Calculated properties

We ran r2SCAN+rVV10 on SiMe2(NMe2)2 adsorbed on bare Mo(110) (coverage 0.89 per nm², intact) (remark: at best metastable, as a reacted form is lower in r2SCAN+rVV10) and found that its shortest bond from adsorbate N to surface Mo is 2.39 Å, its largest change in Si-N bond length on adsorption is 0.078 Å, its largest change in C-N bond length on adsorption is 0.044 Å and its largest change in Si-C bond length on adsorption is -0.013 Å.